Q: What does PET-OMat-S (machine-learned potential) give for orthorhombic Ru3Co2Rh3 [#25] (under 5 GPa)?
A: The volume is 13 A^3/atom.

Task: estimate the r2SCAN meta-GGA result for orthorhombic SrPt2B2 [#70].
Answer: heat of formation -0.6 eV per atom

Q: What does r2SCAN meta-GGA give for monoclinic Co3PtNi2 [#10] (uniaxial strain ε = +1.5% along [010])?
A: The magnetic moment per atom is 1.3 μB/atom.

Task: estimate the DFT (PBEsol) result for trigonal MgBi2O6 [#162].
Answer: heat of formation -1.2 eV per atom